First-principles data

When CoNiCuGa (space group F-43m) is calculated with DFT (r2SCAN), the ε″ (interband, 0.5 eV) is 62, the ε″ (interband, 0.75 eV) is 49, the ε″ (interband, 1 eV) is 49, the ε″ (interband, 1.25 eV) is 33, the ε″ (interband, 1.5 eV) is 23 and the ε″ (interband, 2 eV) is 14.
We ran DFT (r2SCAN) on tetragonal Sr$_{2}$ZrPd$_{3}$As$_{4}$ (space group P-4m2, tetragonal) and found that its ε″ (interband, 3 eV) is 9.4 and its ε″ (interband, 5 eV) is 8.0.
When VMoCo6 (space group P4/mmm) is calculated with DFT (r2SCAN), the ε″ (interband, 3 eV) is 32 and the ε″ (interband, 5 eV) is 6.3.
We ran DFT (r2SCAN) on orthorhombic Sc$_{2}$ZrGa$_{3}$ (space group Cmmm, orthorhombic) and found that its ε″ (interband, 0.5 eV) is 47, its ε″ (interband, 0.75 eV) is 27, its ε″ (interband, 1 eV) is 28, its ε″ (interband, 1.25 eV) is 31, its ε″ (interband, 1.5 eV) is 33 and its ε″ (interband, 2 eV) is 25.
We ran DFT (r2SCAN) on Zr6Al2P (space group P-62m) and found that its ε″ (interband, 3 eV) is 12 and its ε″ (interband, 5 eV) is 8.7.
We ran DFT (r2SCAN) on La5RuSn3 (space group P63/mcm) and found that its ε″ (interband, 0.5 eV) is 62, its ε″ (interband, 0.75 eV) is 37, its ε″ (interband, 1 eV) is 24, its ε″ (interband, 1.25 eV) is 23, its ε″ (interband, 1.5 eV) is 21 and its ε″ (interband, 2 eV) is 18.
We ran DFT (r2SCAN) on tetragonal TiIr$_{4}$Zn$_{3}$ (space group I4/mmm, tetragonal) and found that its ε″ (interband, 0.5 eV) is 29, its ε″ (interband, 0.75 eV) is 13, its ε″ (interband, 1 eV) is 11, its ε″ (interband, 1.25 eV) is 16, its ε″ (interband, 1.5 eV) is 20 and its ε″ (interband, 2 eV) is 22.
When tetragonal LaMgSb$_{2}$ (space group P4/nmm, tetragonal) is calculated with r2SCAN+rVV10, the ε″ (interband, 3 eV) is 16 and the ε″ (interband, 5 eV) is 9.6.
When tetragonal Ni$_{5}$Zn$_{4}$Ga (space group P4/mmm, tetragonal) is calculated with DFT (r2SCAN), the ε″ (interband, 0.5 eV) is 38, the ε″ (interband, 0.75 eV) is 21, the ε″ (interband, 1 eV) is 18, the ε″ (interband, 1.25 eV) is 18, the ε″ (interband, 1.5 eV) is 17 and the ε″ (interband, 2 eV) is 12.
When cubic MnRu (space group Pm-3m, cubic) is calculated with DFT (r2SCAN), the ε″ (interband, 0.5 eV) is 36, the ε″ (interband, 0.75 eV) is 24, the ε″ (interband, 1 eV) is 28, the ε″ (interband, 1.25 eV) is 38, the ε″ (interband, 1.5 eV) is 36 and the ε″ (interband, 2 eV) is 25.
When tetragonal V$_{2}$MnCoIr$_{2}$Al$_{2}$ (space group P-4m2, tetragonal) is calculated with DFT (r2SCAN), the ε″ (interband, 3 eV) is 23 and the ε″ (interband, 5 eV) is 10.
We ran DFT (r2SCAN) on tetragonal VRh$_{5}$Zn$_{2}$ (space group I4/mmm, tetragonal) and found that its ε″ (interband, 0.5 eV) is 68, its ε″ (interband, 0.75 eV) is 80, its ε″ (interband, 1 eV) is 73, its ε″ (interband, 1.25 eV) is 65, its ε″ (interband, 1.5 eV) is 65 and its ε″ (interband, 2 eV) is 42.